DFT results

DFT-HSE06 predicts that a Si vacancy near the interface of SiO2 on 4H-SiC(1-100) (5.5 Å into the 4H-SiC from interface 1, at a site bonded to 4 C) (remark: one site in one model; a metastable level; the defect moves or rebonds away from this site; this method missed its lab check) has an Et − Ev (+1/-1), 4H-SiC of 2.17 eV.